Computed values

Hf3Ge2 [P4/mbm, No. 127], neutral B interstitial (B_i), Hf-rich limit, 30-atom supercell by DFT-PBE => formation energy -0.07 eV
Ga2AlSb3 [Imm2], (100) surface, 4.3 Å film by DFT-PBEsol => surface energy σ 0.50 J/m^2
YSc2N3 [Immm, No. 71], substitutional C on the N site (C_N) (site 2 of 2), dopant: C, 6.67% by DFT-PBEsol => length of lattice vector a 3.259 angstrom, cell parameter along the b axis 4.621 angstrom, unit cell dimension c 9.806 angstrom, avg. dopant–NN distance (6 neighbors) 2.340 angstrom, relative change in volume per atom 0.694 %
InGaAlN3 [Cm, No. 8], (0 1 0) surface plane, slab thickness = 4.9 Å by DFT (LDA) => electron affinity 4.48 eV
tetragonal HfO2, neutral Hf self-interstitial (Hf_i), biaxially strained by -3% in the (001) plane, cell of 24 atoms by DFT-PBEsol => displacement d_max of the most displaced host atom 0.225 angstrom
ordered Sc0.75In0.25N [C2/m, No. 12], (0 1 0) surface plane, slab thickness = 8.1 Å by DFT-PBE => surface energy σ 2.35 J/m^2
Sn3GeO8 [Cmmm], Nb substituting for Sn (site 1 of 2), 1 in 6 by DFT-PBEsol => length of lattice vector a 6.629 angstrom, cell parameter along the b axis 6.635 angstrom, unit cell dimension c 6.304 angstrom, avg. dopant–NN distance (6 neighbors) 2.017 angstrom, relative change in volume per atom 0.607 %
Mn3Sn [P63/mmc], (0001) surface, 8.5 Å film by DFT-r2SCAN => net magnetization 2.43 μB/atom
BiSbSe2I2 [P21/m] by PBE+D3(BJ) => average layer spacing d_avg 6.671 angstrom
Ag4I3Br [Pm-3m] by DFT-PBEsol => formation energy -0.32 eV atom⁻¹
Ga2S2Te [I41md, No. 109], substitutional Pb on the Ga site (Pb_Ga), 1/12 substitution by PBE0 (remark: doubtful) => calculated largest Eg near the Fermi energy 1.379 eV
Cs4HFI2 [Cmmm, No. 65] by DFT-PBE (remark: doubtful: the cell and its end members may not have kept one structure) => ΔE_mix vs. P4/mbm Cs2FI and P4/mbm Cs2HI 1.084 meV/atom
AlSnN2H [P-6m2, No. 187], neutral Sn antisite on the Al site (Sn_Al), 30-atom host supercell by DFT-PBEsol => average nearest-neighbor outward relaxation at the defect site 0.148 angstrom, displacement d_max of the most displaced host atom 0.152 angstrom
Co2Sb [P4/nmm] by DFT-PBEsol => lowest optical phonon frequency at Γ (imaginary shown as negative) 101.1 cm-1
Sn2Si3CGe4 [Imm2, No. 44], (0 1 0) surface plane, slab thickness = 7.9 Å by DFT-r2SCAN => electron work function 4.85 eV
Ga2GeTe [R3m], (11-20) surface, 8.3 Å film by MACE-MPA-0 (machine-learned potential) => surface energy σ 0.43 J/m^2